{"formula": "Mo2WCo5Ni4", "sg": "Pmm2", "xc": "SevenNet-l3i5 (machine-learned potential)", "remark": "without LO-TO splitting", "highest zone-center phonon frequency [cm⁻¹]": 277}
{"formula": "YCuS2", "sg": "P3m1", "xc": "DFT-PBEsol", "remark": "without LO-TO splitting", "highest zone-center phonon frequency [cm⁻¹]": 346}
{"formula": "Ni2Au2Sn3", "sg": "Amm2", "xc": "DFT-HSE06", "remark": "without LO-TO splitting", "highest zone-center phonon frequency [cm⁻¹]": 204}
{"formula": "HfZrN2O", "sg": "I4mm", "xc": "DFT-PBEsol", "remark": "without LO-TO splitting", "highest zone-center phonon frequency [cm⁻¹]": 778}
{"formula": "Co8Pt", "sg": "I4/mmm", "xc": "DFT-PBEsol", "remark": "without LO-TO splitting", "highest zone-center phonon frequency [cm⁻¹]": 294}
{"formula": "HfTa", "sg": "Pm-3m", "case": "-1.5% biaxial strain in the (001) plane", "xc": "DFT-PBEsol", "remark": "without LO-TO splitting", "highest zone-center phonon frequency [cm⁻¹]": 144}
{"formula": "TiWPt2Si4", "sg": "P2/m", "xc": "PET-OMat-S (machine-learned potential)", "remark": "without LO-TO splitting", "highest zone-center phonon frequency [cm⁻¹]": 402}
{"formula": "C14H12N2O4", "sg": "P-1", "xc": "r2SCAN+D3(BJ)", "remark": "without LO-TO splitting", "highest zone-center phonon frequency [cm⁻¹]": 3231}
{"formula": "AgAlSnO4", "sg": "I-4", "xc": "MACE-MPA-0 (machine-learned potential)", "remark": "without LO-TO splitting", "highest zone-center phonon frequency [cm⁻¹]": 793}
{"formula": "Ti3Ni13", "sg": "P-6m2", "xc": "EAM (force field)", "remark": "without LO-TO splitting", "highest zone-center phonon frequency [cm⁻¹]": 360}
{"formula": "Co5Pd4", "sg": "I4/mmm", "xc": "PET-OMat-S (machine-learned potential)", "remark": "without LO-TO splitting", "highest zone-center phonon frequency [cm⁻¹]": 250}
{"formula": "MnFe5Pd2", "sg": "I4/mmm", "xc": "PET-OMat-S (machine-learned potential)", "remark": "without LO-TO splitting", "highest zone-center phonon frequency [cm⁻¹]": 283}
{"formula": "CdHgSeTe", "sg": "Pmm2", "xc": "PET-OMat-S (machine-learned potential)", "remark": "without LO-TO splitting", "highest zone-center phonon frequency [cm⁻¹]": 156}
{"formula": "Cr3Ir13", "sg": "Amm2", "xc": "PET-OMat-S (machine-learned potential)", "remark": "without LO-TO splitting", "highest zone-center phonon frequency [cm⁻¹]": 232}
{"formula": "C10H20N6NiO8S2", "sg": "P-1", "xc": "MACE-MPA-0+D3(BJ) (machine-learned potential)", "remark": "without LO-TO splitting", "highest zone-center phonon frequency [cm⁻¹]": 3299}
{"formula": "C11H7AuIN", "sg": "P-1", "case": "at 8 GPa", "xc": "rVV10", "remark": "without LO-TO splitting", "highest zone-center phonon frequency [cm⁻¹]": 3204}